[LC-ωPBE + transition-state theory with a kT/h prefactor] a Si dangling bond (backed by two C and one O) near the interface of SiO2 on 3C-SiC(001), 0.8 Å into the 3C-SiC from interface 1, total charge 0, reaction: Si• + H2O → Si-OH + H (remark: one path at one site in one model; the bonds that change differ from those named; a higher saddle may be missing; the products have a lower arrangement; not checked against measurements): base-10 logarithm of the reverse rate constant (s⁻¹) including zero-point energy at 125 °C = 0.4, base-10 logarithm of the reverse rate constant (s⁻¹) including zero-point energy at 400 °C = 5.8
[r2SCAN + transition-state theory with a kT/h prefactor] O vacancy near the interface of SiO₂ on relaxed Si₀.₂₅Ge₀.₇₅(001), 1.4 Å into the amorphous SiO2 from interface 1, total charge 0, reaction: Si-Si + H2 → Si-H + H-Si (remark: one path at one site in one model; the products have a lower arrangement; not checked against measurements): base-10 logarithm of the reverse rate constant (s⁻¹) including zero-point energy at 125 °C = -8.6, base-10 logarithm of the reverse rate constant (s⁻¹) including zero-point energy at 400 °C = 0.4
[HSE06 + transition-state theory with a kT/h prefactor] unsaturated bond on a Si atom bonded to three other Si atoms, close to the interface of SiO₂ on Si(001), 0.7 Å into the Si from interface 2, total charge +1, reaction: Si-H → bare Si + H on a nearby anion (remark: one path at one site in one model; this method missed its lab check): base-10 logarithm of the reverse rate constant (s⁻¹) including zero-point energy at 125 °C = 10.1, base-10 logarithm of the reverse rate constant (s⁻¹) including zero-point energy at 400 °C = 11.5
[RPBE + transition-state theory with a kT/h prefactor] a Si dangling bond (backed by two O and one Ge) near the interface of SiO2 on Ge(001), 1.1 Å into the amorphous SiO2 from interface 2, total charge 0, reaction: Si• + HCl → Si-Cl + H (remark: one path at one site in one model; the products have a lower arrangement; not checked against measurements): base-10 logarithm of the reverse rate constant (s⁻¹) including zero-point energy at 125 °C = 10.9, base-10 logarithm of the reverse rate constant (s⁻¹) including zero-point energy at 400 °C = 11.9
[r2SCAN+rVV10 + transition-state theory with a kT/h prefactor] near-interfacial oxygen vacancy in the GeO₂/Ge(001) system, 1.9 Å into the amorphous GeO2 from interface 1, total charge 0, reaction: Ge-Ge + HF → Ge-F + H-Ge (remark: one path at one site in one model; an end point may not be fully relaxed; the products have a lower arrangement; not checked against measurements): base-10 logarithm of the reverse rate constant (s⁻¹) including zero-point energy at 125 °C = -2.1, base-10 logarithm of the reverse rate constant (s⁻¹) including zero-point energy at 400 °C = 4.3
[r2SCAN + transition-state theory with a kT/h prefactor] an O vacancy near the interface of La-doped HfO2/SiO2 on Si(001), 4.8 Å into the amorphous HfO2 from interface 2, the first interface of SiO2 with HfO2, total charge 0, reaction: the O vacancy + H2 → 2 H on its cations (remark: one path at one site in one model; not checked against measurements): base-10 logarithm of the reverse rate constant (s⁻¹) including zero-point energy at 125 °C = -15.8, base-10 logarithm of the reverse rate constant (s⁻¹) including zero-point energy at 400 °C = -3.8
[HISS + transition-state theory with a kT/h prefactor] O vacancy near the amorphous HfO₂/amorphous Al₂O₃ interface, 0.1 Å into the amorphous Al2O3 from interface 1, total charge +2, reaction: H in the O vacancy + H on a nearby anion → the vacancy + H2 (remark: one path at one site in one model; the vacancy has moved by the end; not checked against measurements): base-10 logarithm of the reverse rate constant (s⁻¹) including zero-point energy at 125 °C = -4.9, base-10 logarithm of the reverse rate constant (s⁻¹) including zero-point energy at 400 °C = 2.6
[HSE06 + transition-state theory with a kT/h prefactor] an In dangling bond (backed by two As and one O) near the interface of HfO2 on In-terminated InAs(001), 0.3 Å into the InAs from interface 1, the upper cation-terminated (001) face of InAs against HfO2, total charge 0, reaction: among the atoms of In• + HF, a step that breaks As-In and F-H and forms As-H (remark: one path at one site in one model; a more direct path may be much lower; not checked against measurements): base-10 logarithm of the reverse rate constant (s⁻¹) including zero-point energy at 125 °C = 3.2, base-10 logarithm of the reverse rate constant (s⁻¹) including zero-point energy at 400 °C = 7.4
[HSE06 + transition-state theory with a kT/h prefactor] unsaturated bond on a Si atom bonded to three other Si atoms, close to the interface of HfO₂ on Si(001), 0.7 Å into the Si from interface 2, the lower (001) face of Si against HfO2, total charge 0, reaction: Si• + H2S → Si-SH + H (remark: one path at one site in one model; a route with other bond changes is lower; the released atom ends up bonded, not free; not checked against measurements): base-10 logarithm of the reverse rate constant (s⁻¹) including zero-point energy at 125 °C = 2.3, base-10 logarithm of the reverse rate constant (s⁻¹) including zero-point energy at 400 °C = 6.9
[HISS + transition-state theory with a kT/h prefactor] O3≡Si• dangling bond near the SiO₂/Si₀.₇₅Ge₀.₂₅(001) interface, with the Si₀.₇₅Ge₀.₂₅ pseudomorphically strained to Si, 3.6 Å into the amorphous SiO2 from interface 2, total charge 0, reaction: Si-H + NH3 → Si-NH2 + H2 (remark: one path at one site in one model; an end point may not be fully relaxed; the products have a lower arrangement; not checked against measurements): base-10 logarithm of the reverse rate constant (s⁻¹) including zero-point energy at 125 °C = -10.4, base-10 logarithm of the reverse rate constant (s⁻¹) including zero-point energy at 400 °C = -0.6
[RPBE + transition-state theory with a kT/h prefactor] DB_In (back bonds to 2 P + 1 O) near the HfO₂/InP interface on the In-terminated (001) face of InP, 0.9 Å into the InP from interface 2, the lower cation-terminated (001) face of InP against HfO2, total charge 0, reaction: In-H → bare In + H in a nearby bond (remark: one path at one site in one model; the bonds that change differ from those named; the products have a lower arrangement; not checked against measurements): base-10 logarithm of the reverse rate constant (s⁻¹) including zero-point energy at 125 °C = 3.1, base-10 logarithm of the reverse rate constant (s⁻¹) including zero-point energy at 400 °C = 7.4
[RPBE + transition-state theory with a kT/h prefactor] N dangling bond (backed by two Si) near the interface of Si₃N₄ on Si(001), 3.0 Å into the amorphous Si3N4 from interface 1, total charge 0, reaction: N-H + H′2 → N-H′ + HH′ (remark: one path at one site in one model; the products have a lower arrangement; not checked against measurements): base-10 logarithm of the reverse rate constant (s⁻¹) including zero-point energy at 125 °C = -6.2, base-10 logarithm of the reverse rate constant (s⁻¹) including zero-point energy at 400 °C = 1.8
[HSE06 + transition-state theory with a kT/h prefactor] O vacancy near the amorphous La₂O₃/amorphous HfO₂ interface, 0.5 Å into the amorphous La2O3 from interface 1, total charge +2, reaction: among the atoms of H in the O vacancy + H on a nearby anion, a step that breaks La-O, La-O, La-O, La-O, La-H, Hf-O, Hf-H and O-H and forms La-H, La-O, La-O, La-O, La-H, La-H, O-H, Hf-O and Hf-H (remark: one path at one site in one model; a more direct path may be much lower; may include a change elsewhere in the stack; not checked against measurements): base-10 logarithm of the reverse rate constant (s⁻¹) including zero-point energy at 125 °C = 0.4, base-10 logarithm of the reverse rate constant (s⁻¹) including zero-point energy at 400 °C = 5.7
[LC-ωPBE + transition-state theory with a kT/h prefactor] near-interface As dangling bond in Al₂O₃/In₀.₅Ga₀.₅As(110) with two As-Ga back bonds and one As-In back bond, 1.0 Å into the In0.5Ga0.5As from interface 1, the upper (110) face of In0.5Ga0.5As against Al2O3, total charge 0, reaction: As• + NH3 → As-NH2 + H (remark: one path at one site in one model; the released atom ends up bonded, not free; an end point may not be fully relaxed; more than one step, with one saddle converged; not checked against measurements): base-10 logarithm of the reverse rate constant (s⁻¹) including zero-point energy at 125 °C = -0.2, base-10 logarithm of the reverse rate constant (s⁻¹) including zero-point energy at 400 °C = 5.4